1. Sn3SiS4Te4 (P1): r2SCAN+rVV10 ΔEf -0.3 eV/atom
2. AlVO4 (P2/c): RPA@r2SCAN (remark: doubtful: it includes the strain energy of another functional's geometry) ΔEf -2.7 eV/atom
3. Sc2ZnHfO6 (R3): DFT (PBEsol) ΔEf -3.2 eV/atom
4. IrPtGe (F-43m): DFT-LDA ΔEf -0.2 eV/atom